{"compound": "Au2Sb3(10-12) slab", "space_group": "#194", "method": "r²SCAN+D4", "vacuum work function [eV]": 4.60}
{"compound": "CaPb2O2Br2", "space_group": "Pnma", "method": "optB86b-vdW", "crystallographic density Dx [g/cm³]": 6.17, "ΔE vs. competing phases [meV per atom]": 8}
{"compound": "CuIn", "space_group": "Pnma", "system": "(100) surface", "method": "RPBE", "vacuum work function [eV]": 3.93}
{"compound": "Rb2NaCeF6", "space_group": "#225", "method": "HSEsol", "calculated E_gap [eV]": 3.40}
{"compound": "Sr4Ga3Ge", "space_group": "Pmm2", "method": "r²SCAN+rVV10", "bulk modulus K [GPa]": 36}
{"compound": "NaNb2Te4", "space_group": "P3m1", "method": "r²SCAN+rVV10", "remark": "the magnetic order is undecided", "net spin moment [μ_B/atom]": 0.05}
{"compound": "Y6AgS4", "space_group": "#12", "method": "DFT (r2SCAN)", "bulk modulus K [GPa]": 79}
{"compound": "Cd2TeS", "space_group": "Pna21", "system": "(120) surface", "method": "r²SCAN+rVV10", "γ_surf [J/m2]": 0.41}
{"compound": "Gd2HfS5", "space_group": "#62", "method": "DFT (r2SCAN)", "E_f [eV/atom]": -2.16}
{"compound": "KLaPdO3", "space_group": "#12", "system": "neutral vacancy on the O sublattice, O-rich", "method": "DFT (r2SCAN)", "defect formation energy [eV]": 3.07}
{"compound": "Na3B5O8S", "space_group": "#14", "method": "derived from the study of a defect (r²SCAN, against HSE06's band edges), and from the study of self-trapping (r²SCAN, with the carrier's self-interaction removed)", "ΔE for replacing h⁺ with H⁺ [eV]": 0.25}
{"compound": "TbMn2Si2(103) slab", "space_group": "#139", "method": "DFT (r2SCAN)", "γ_surf [J/m2]": 1.50}
{"compound": "Sr4Ti3Nb2O15(01-12) slab", "space_group": "#166", "method": "DFT (r2SCAN)", "remark": "may be polar", "γ_surf [J/m2]": 1.56}
{"compound": "FePd2Pt2", "space_group": "#139", "method": "DFT (r2SCAN)", "crystallographic density Dx [g/cm³]": 14.98, "ΔE vs. competing phases [meV per atom]": 8, "E_coh per atom [eV/atom]": 5.05, "density of states at the Fermi level [per eV per atom]": 0.81}
{"compound": "CrOF", "space_group": "Pmmn", "system": "scheme: MBD-FI, parts: layers", "method": "HSE06+MBD-FI (on r²SCAN+U+rVV10's structures)", "exfoliation energy E_exf from HSE06 with the MBD-FI dispersion correction [meV Å⁻²]": 21.8}
{"compound": "CaCuSi2", "space_group": "#63", "method": "DFT (r2SCAN)", "average volume per atom [Å3/atom]": 17.5}